Simulation summary

[HSE06 hybrid DFT] Cl1 Ni1 O3 Sr2(100) slab [P4/nmm], 3.8 Å thick layer: net moment = 0.1 μB/atom